Computed values

| Formula | Space group | Theory | Result |
|---|---|---|---|
| Zn8AlGa | C2/m | HISS | theoretical VBM–CBM gap 0.00 eV |
| Li2Ga2O3Te | C2 | LDA | electron effective mass 0.36 m0 |